RPBE at r2SCAN's lattice gives a B_C-Mg_C pair in cubic C (Fd-3m, cubic) (charge 0, Cs but nearly C3v symmetry) a mean B–C distance (defect B to 3 C neighbours) of 1.518 angstrom.